First-principles data

Si-N bond breaking by H2O (aqueous, Si3N4 cluster model SiF₃-NHSiF₃), +3 explicit H2O, pure H2O, associative by r²SCAN-D4/SMD//B3LYP-D4 (remark: this method missed its lab check; in ωB97M-V/SMD it lies below a neighboring minimum, so is no barrier from that side) → Gibbs free energy change from the isolated reactants to the second transition state (hydrogen transfer) at 25 °C -28.7 kJ/mol
oxidative reaction of CH3C(O)OOH with the Ge–Ge linkage of Ge(OH)F₂–GeH₃ (a molecular model of germanium) in aqueous medium, 3 extra explicit H2O, [etchant] = 1 M, multistep oxidation pathway by PBE0-D3(BJ)/SMD//B3LYP-D4 (remark: this method missed its lab check; in ωB97M-V/SMD it lies below a neighboring minimum, so is no barrier from that side) → Gibbs free energy change from the isolated reactants to the second transition state (hydrogen transfer) at 25 °C 42.9 kJ/mol
OH⁻-induced rupture of the Si–Si bond in the model SiGe cluster Si(OH)₃-Si(GeH₃)₃ in water, explicit solvation by 3 further H2O, 1 mol dm⁻³ etchant, by an associative mechanism by ωB97M-V/SMD//B3LYP-D4 (remark: this method missed its lab check; in ωB97M-V/SMD it lies below a neighboring minimum, so is no barrier from that side) → ΔG(separated reactants → TS2) for Si–Si bond cleavage at 25 °C 3.8 kJ/mol
aqueous cleavage of the Si-Ge bond of SiH2-Ge on an edge of a ten-atom cage cut from silicon and capped with H, as on a (100) face, with Si elsewhere (a cluster model of SiGe) by HF, explicit solvation by 3 further H2O, 1 mol dm⁻³ etchant, by an associative mechanism by ωB97M-V/SMD//B3LYP-D4 (remark: this method missed its lab check; no saddle was found, so a constrained structure stands in for it) → ΔG of TS2 vs. separated reactants (Si–Ge cleavage, 25 °C) 94.6 kJ/mol
the aqueous cleavage of the Si-Br bond of SiH3-Br by HF2⁻, 3 further explicit waters, etchant at 1 mol/L, associative path by PBE0-D3(BJ)/SMD//B3LYP-D4 (remark: this method missed its lab check; no saddle was found, so a constrained structure stands in for it) → ΔG of TS2 vs. separated reactants (Si–Br cleavage, 25 °C) -19.2 kJ/mol
the aqueous cleavage of the Si-O bond of SiF3-OSi(OH)3 (a cluster model of SiO2) by acid hydrolysis with H3O⁺, 4 further explicit waters, etchant at 1 mol/L, associative path by LC-ωPBE-D3(BJ)/SMD//B3LYP-D4 (remark: this method missed its lab check; in ωB97M-V/SMD it lies below a neighboring minimum, so is no barrier from that side; probably too high, as the hydronium must stay beside the bond) → Gibbs free energy change from the isolated reactants to the second transition state (hydrogen transfer) at 25 °C 32.0 kJ/mol
HF₂⁻-induced cleavage of the In-O bond in the In(OH)₂(H₂O)-OGa(OH)₂(H₂O) cluster model of an In, Ga, Zn or Sn oxide (e.g. IGZO or ITO), in aqueous solution, 3 additional explicit H₂O, etchant at 1 mol L⁻¹, path starting with binding of the new group at the metal center by ωB97M-V/C-PCM//B3LYP-D4 (remark: this method missed its lab check; includes the metal's uptake of water; the metal may hold too few waters; forms with a further bridge, which can be much lower, were left out) → ΔG‡(TS2) with respect to the separated reactants for In–F bond formation at 25 °C -66.0 kJ/mol
silicon nitride wet-etch step in which aqueous H₃O⁺ breaks the Si-N bond of the model cluster SiF₃-N(SiH₃)₂ by acid hydrolysis, explicit solvation by 6 further H2O, 1 mol dm⁻³ etchant, by an associative mechanism by r²SCAN-D4/SMD//B3LYP-D4 (remark: this method missed its lab check; in ωB97M-V/SMD it lies below a neighboring minimum, so is no barrier from that side; probably too high, as the hydronium must stay beside the bond) → Gibbs free energy change from the isolated reactants to the second transition state (hydrogen transfer) at 25 °C 14.7 kJ/mol
Si-O bond cleavage in Si(OH)F₂-OH by HF in aqueous solution, explicit solvation by 3 further H2O, 1 mol dm⁻³ etchant, by an associative mechanism by DLPNO-CCSD(T)/CBS//B3LYP-D4 plus ωB97M-V/SMD solvation (remark: this method missed its lab check; in ωB97M-V/SMD it lies below a neighboring minimum, so is no barrier from that side) → Gibbs free energy change from the isolated reactants to the second transition state (hydrogen transfer) at 25 °C 15.7 kJ/mol
hydrolysis of the In–As bond in the InAs cluster model In(OH)₂(H₂O)-AsH₂ by H2O in aqueous solution, no additional explicit waters, 1 M etchant, hydrolysis path by r²SCAN-D4/SMD//B3LYP-D4 (remark: this method missed its lab check; in ωB97M-V/SMD it lies below a neighboring minimum, so is no barrier from that side; includes the metal's uptake of water; the metal may hold too few waters) → ΔG of TS2 vs. separated reactants (In–As cleavage, 25 °C) 65.2 kJ/mol
H₃O⁺-promoted acid hydrolysis of the B–O bond of the B(OH)₂–OSi(OH)₃ cluster in water (model of borosilicate glass), explicit solvation by 2 further H2O, 1 mol dm⁻³ etchant, by an associative mechanism by LC-ωPBE-D3(BJ)/SMD//B3LYP-D4 (remark: this method missed its lab check; in ωB97M-V/SMD it lies below a neighboring minimum, so is no barrier from that side; a structure keeps a stray imaginary mode; probably too high, as the hydronium must stay beside the bond) → Gibbs free energy change from the isolated reactants to the second transition state (hydrogen transfer) at 25 °C 58.6 kJ/mol
Si-O bond breaking by aqueous NH₄⁺ HF₂⁻ etchant in the Si(CH₃)₂(OH)-OSiH₃ cluster model of low-k carbon-doped oxide, reactants plus 3 explicit H2O, preformed etchant complex conc. 1 M, associative mechanism by ωB97M-V/SMD//B3LYP-D4 (remark: this method missed its lab check; in ωB97M-V/SMD it lies below a neighboring minimum, so is no barrier from that side) → free energy of the second transition state (Si–O bond breaking and hydrogen transfer) with respect to the isolated reactants at 25 °C 64.7 kJ/mol